| Formula | Space group | Functional | Remark | Formation energy [eV per atom] |
|---|---|---|---|---|
| Hg7STe6 | #119 | PET-OMat-S (machine-learned potential) | - | -0.1 |
| Ir3Ga | #225 | RPA@PBEsol | doubtful: it includes the strain energy of another functional's geometry | 0.2 |
| In3Al3PSb5 | #25 | r2SCAN meta-GGA | doubtful: it includes the strain energy of another functional's geometry | 0.1 |
| Be2PbS3 | #164 | HSE06 hybrid DFT | doubtful: it includes the strain energy of another functional's geometry | -0.4 |
| Ag2CuSn2 | I4/mmm | LAK | doubtful: it includes the strain energy of another functional's geometry | 0.3 |
| CuIn3Sb2S2 | #115 | r2SCAN meta-GGA | - | -0.4 |
| K5AuAs2 | #166 | r2SCAN meta-GGA | - | -0.6 |
| Ru3Ni2Cu | P4mm | BEEF-vdW | - | 0.2 |